potassium rubidium platinum oxide KRbPt2O3 in R-3m by PBEsol -> calculated density 4.377 g/cm^3, mean nearest-neighbour (NN) spacing 2.294 Å, lattice constant a 6.635 Å, length of lattice vector c 16.80 Å, mean Pt-site bond distance (CN = 3) 1.934 Å
ZrSSe, sheet by rSCAN (remark: doubtful) -> ionization energy 6.08 eV